DFT results

1. Cs8Bi2Te (No. 71): r²SCAN+rVV10 nearest neighbours (Cs–Te) 3.78 Å, nearest neighbours (Cs–Bi) 3.90 Å, nearest neighbours (Cs–Cs) 3.91 Å
2. Ra2Ag5CmS6 (C2/m): r2SCAN nearest neighbours (Ag–S) 2.40 Å, nearest neighbours (Cm–S) 2.82 Å, nearest neighbours (Ra–S) 3.26 Å
3. La2MnPd4Ge3 (No. 115): r2SCAN nearest neighbours (Pd–Ge) 2.49 Å, nearest neighbours (Mn–Pd) 2.56 Å, nearest neighbours (La–Ge) 3.32 Å
4. Sc3Pd2Ga (No. 123): r2SCAN nearest neighbours (Sc–Pd) 2.83 Å, nearest neighbours (Sc–Ga) 2.90 Å
5. Pt2GaGe (P21/m): r2SCAN nearest neighbours (Pt–Ge) 2.48 Å, nearest neighbours (Pt–Ga) 2.52 Å
6. Na3Sr3Sb2P (No. 189): r²SCAN+rVV10 nearest neighbours (Na–P) 3.01 Å, nearest neighbours (Na–Sb) 3.17 Å, nearest neighbours (Sr–P) 3.19 Å
7. Li3Ni2(CO3)4 (No. 1): r²SCAN+U nearest neighbours (C–O) 1.25 Å, nearest neighbours (Ni–O) 1.89 Å, nearest neighbours (Li–O) 1.90 Å
8. NdCoSb3 (No. 57): r2SCAN nearest neighbours (Co–Sb) 2.56 Å, nearest neighbours (Sb–Sb) 3.01 Å, nearest neighbours (Nd–Sb) 3.22 Å